Computed values

* zinc indium fluoride (ZnInF$_{6}$) (R$\bar{3}$), (11$\bar{2}$0) surface, film 13.2 angstroms in thickness: DFT (r2SCAN) D(E) averaged from about 0.2 eV below to about 0.2 eV above E$_{F}$ 0.803 states/eV per atom
* titanium ruthenium silicide (TiRu$_{5}$Si$_{4}$) (P4/mmm), (110) surface, film 8.3 angstroms in thickness: DFT (PBEsol) D(E) averaged from about 0.2 eV below to about 0.2 eV above E$_{F}$ 0.469 states/eV per atom